First-principles data

The (10-1) surface of Mg5CdS6 [C2/m, no. 12] was studied in r2SCAN, where its surface energy σ equals 0.47 J/m².

Within r2SCAN, the (001) surface of ordered Ba0.5Ca0.5H2 [P4/nmm, no. 129] is found to have a surface energy σ of 0.30 J/m².

The (20-21) surface of AlTaN2 [P63/mmc, no. 194] was studied in r2SCAN (remark: may be polar), where its surface energy σ equals 2.66 J/m².

Within r2SCAN, the (10-14) surface of La2PS [R-3m, no. 166] is found to have a surface energy σ of 0.69 J/m².

The (4-3-11) surface of KSr7Bi3Te3 [R3, no. 146] was studied in r²SCAN+rVV10, where its surface energy σ equals 0.62 J/m².

Within r²SCAN+rVV10, the (001) surface of PbLaS [Pmmn, no. 59] (remark: perhaps lowered by a distortion) is found to have a surface energy σ of 0.79 J/m².

Within r2SCAN, the (10-11) surface of Ta9Au2 [R-3m, no. 166] is found to have a surface energy σ of 2.52 J/m².

Within r2SCAN, the (010) surface of SrScTi3SiN3 [Cmcm, no. 63] is found to have a surface energy σ of 0.31 J/m².

Within PBEsol, the (0001) surface of CoRh4Pd2 [R-3m, no. 166] is found to have a surface energy σ of 1.57 J/m².

The (11-20) surface of ordered RuTe0.5S1.5 [R3, no. 146] was studied in r²SCAN+rVV10 (remark: may be polar), where its surface energy σ equals 1.54 J/m².

The (110) surface of CaCu2O4 [I41/a, no. 88] was studied in r²SCAN+U, where its surface energy σ equals 1.49 J/m².

The (01-18) surface of SnONH [R3m, no. 160] was studied in r²SCAN+rVV10 (remark: may be polar), where its surface energy σ equals 1.06 J/m².

The (0001) surface of RuSn4Te2 [P-3m1] was studied in r2SCAN, where its surface energy σ equals 0.04 J/m².

Within r2SCAN, the (001) surface of Nb2Ni8TlSb2 [I4/mmm, no. 139] (no spin) is found to have a surface energy σ of 0.28 J/m².

The (331) surface of beryllium tungstate (BeWO4) [F-43m, no. 216] was studied in r2SCAN, where its surface energy σ equals 0.48 J/m².

The (10-14) surface of Mg6Zn7InTe7Se7 [R3, no. 146] was studied in r2SCAN (remark: may be polar), where its surface energy σ equals 0.52 J/m².